DFT results

crystal & symmetry & method & remark & CuGaO$_{2}$–InGaO$_{2}$ mixing energy (R$\bar{3}$m endmembers as reference) [meV per atom] \\
\hline
InCu2Ga3O6 & C2/m & HSE & doubtful: the cell and its end members may not have kept one structure & 113.0 \\